Computed values

Crystal & Symmetry & Theory & Remark & Highest zone-center phonon [cm⁻¹] \\
\hline
Ti(IO$_3$)$_4$ & P-1, triclinic & r2SCAN+rVV10 & without LO-TO splitting & 867 \\
TlBS$_2$ & R-3m, rhombohedral & r²SCAN & without LO-TO splitting & 738 \\
ZrI4 & C2/c & r2SCAN+rVV10 & without LO-TO splitting & 227 \\
ordered Zr$_{0.5}$Ti$_{0.5}$S$_2$ & C2/m, monoclinic & r2SCAN+rVV10 & without LO-TO splitting & 350 \\
K$_2$ZrGe$_2$O$_7$ & C2/c, monoclinic & r²SCAN & without LO-TO splitting & 884 \\
ZnH$_4$C$_4$O$_4$ & C2/c, monoclinic & r²SCAN & without LO-TO splitting & 3096 \\
thortveitite-type Mn$_2$P$_2$O$_7$ & - & r2SCAN+U & has imaginary modes; without LO-TO splitting & 1103 \\
ScSbTe$_3$ & Pnma, orthorhombic & r2SCAN+rVV10 & without LO-TO splitting & 255 \\
MgCo2F6 & R3 & r2SCAN+U & without LO-TO splitting & 493 \\
BaFeTeO$_6$ & P312, trigonal & r2SCAN+U & without LO-TO splitting & 687 \\
Ca4TbO(BO3)3 & Cm & r²SCAN & without LO-TO splitting & 1355 \\
Cs2UCl5F & Cm & r2SCAN+U & has imaginary modes; without LO-TO splitting & 500 \\
Cu2NiSiO5 & C2/m & r2SCAN+U & without LO-TO splitting & 971 \\
Ba$_4$As$_2$Te & I4$_1$/amd, tetragonal & r2SCAN+rVV10 & has imaginary modes; without LO-TO splitting & 162 \\
Ag$_2$SnF$_7$ & C2/c, monoclinic & r²SCAN & without LO-TO splitting & 547 \\
Zn$_3$BeTe$_4$ & I-42m, tetragonal & r2SCAN+rVV10 & without LO-TO splitting & 437 \\
BaCa$_3$(CO$_3$)$_4$ & R32, rhombohedral & r²SCAN & has imaginary modes; without LO-TO splitting & 1483 \\
AuSeO$_4$ & P-1, triclinic & r2SCAN+rVV10 & without LO-TO splitting & 944 \\
pyrochlore Cd$_2$Sb$_2$O$_7$ & - & r²SCAN & without LO-TO splitting & 831 \\
V$_2$O$_4$F & Cc, monoclinic & r2SCAN+U & without LO-TO splitting & 1031 \\
Ca$_4$GeSe$_5$ & I4, tetragonal & r2SCAN+rVV10 & without LO-TO splitting & 213 \\
Rb$_2$MnCrS$_4$ & Fddd, orthorhombic & r2SCAN+rVV10 & without LO-TO splitting & 448 \\
CaNb$_3$O$_8$ & Cm, monoclinic & r²SCAN & without LO-TO splitting & 916 \\
GaGeSbSe & P3m1, trigonal & r2SCAN+rVV10 & without LO-TO splitting & 296 \\